We ran TM on GaAl2Bi3 (space group Imm2) and found that its V/N is 31.6 A^3/atom.
We ran HSE06 on WMnCoGa (space group I4/mmm) and found that its V/N is 12.4 A^3/atom.
When Cs4K2Rb2Se3S (space group Fmm2) is calculated with r²SCAN, the V/N is 44.7 A^3/atom.
When TaTi2C (tantalum titanium carbide) (space group P63/mmc, hexagonal) is calculated with r²SCAN, the V/N is 14.3 A^3/atom.
We ran r2SCAN+D3(BJ) on Hf2PtSe3Te3 (space group Cm, monoclinic) (-1% [010] uniaxial strain) and found that its V/N is 26.7 A^3/atom.
We ran LDA on Cd4Zn2S3Se3 (space group P3m1, trigonal) and found that its V/N is 24.0 A^3/atom.
When Sr4GeS5 (space group I4) (at 4 GPa) is calculated with PET-OMat-S (machine-learned potential), the V/N is 25.0 A^3/atom.
We ran PET-OMAD-S+D3(BJ) (machine-learned potential) on Zn2Cd3SSe4 (space group Imm2) (+0.75% biaxial strain in the (001) plane) and found that its V/N is 24.3 A^3/atom.